crystal, symmetry, system, theory, remark, result, lab value
D019 MgCd3, P63/mmc, -, PBE, -, lowest Γ-point phonon frequency excluding acoustic modes (imaginary reported as negative) 51.56 cm^-1, -
NaTl-type LiCd, Fd-3m, -, MACE-MPA-0 (machine-learned potential), -, lowest Γ-point phonon frequency excluding acoustic modes (imaginary reported as negative) 106.9 cm^-1, -
rutile (TiO2), -, -, r²SCAN, doubtful: two programs disagree under PBEsol, lowest Γ-point phonon frequency excluding acoustic modes (imaginary reported as negative) 76.91 cm^-1, -
4H-Si, -, -, PET-MAD-S 1.6 (machine-learned potential), -, lowest Γ-point phonon frequency excluding acoustic modes (imaginary reported as negative) 93.93 cm^-1, -
rock-salt NaCl, Fm-3m, +3% uniaxial strain along [111], PBEsol, -, lowest Γ-point phonon frequency excluding acoustic modes (imaginary reported as negative) 163.7 cm^-1; mean clamped-ion dielectric constant 2.560; long-wavelength refractive index n∞ averaged over polarisation directions 1.600; extraordinary minus ordinary refractive index 0.000, "unstrained NaCl (Fm-3m): electronic permittivity = 2.25 (table mostly at 300 K); unstrained NaCl (halite, cubic, Fm-3m): refractive index = 1.544 (at 589 nm)"
ScGa2N3, Imm2, -, MACE-MPA-0+D3(BJ) (machine-learned potential), -, lowest Γ-point phonon frequency excluding acoustic modes (imaginary reported as negative) 137.0 cm^-1, -
Al4PAs2Sb, Amm2, -, GFN1-xTB (tight binding), -, lowest Γ-point phonon frequency excluding acoustic modes (imaginary reported as negative) -42.73 cm^-1, -
Sn2GePb, P3m1, -, SevenNet-0 (machine-learned potential), -, lowest Γ-point phonon frequency excluding acoustic modes (imaginary reported as negative) 28.80 cm^-1, -
KLiAu2S2, Amm2, -, PET-MAD-S 1.6+D3(BJ) (machine-learned potential), -, lowest Γ-point phonon frequency excluding acoustic modes (imaginary reported as negative) -155.7 cm^-1, -
WC-type MoN, P-6m2, +2% uniaxial strain along [1-100], PET-MAD-S 1.6 (machine-learned potential), -, lowest Γ-point phonon frequency excluding acoustic modes (imaginary reported as negative) 304.1 cm^-1, -
NbAs, I4_1md, in the unit cell of NbP, PET-OMAD-S (machine-learned potential), -, lowest Γ-point phonon frequency excluding acoustic modes (imaginary reported as negative) 159.1 cm^-1, -
Ca3Cu2FeO6, P4/mmm, -, PET-OMat-S (machine-learned potential), -, lowest Γ-point phonon frequency excluding acoustic modes (imaginary reported as negative) 73.73 cm^-1, -